DFT results

Compound & Symmetry & System & Theory & Defect formation energy [eV] \\
\hline
ScIn$_{6}$GaN$_{8}$ & C2/m & neutral Vac$_{N}$ center (site 2 of 4), 32-atom supercell, referenced to the pure elements & PET-MAD-S 1.6+D3(BJ) (machine-learned potential) & 1.6 \\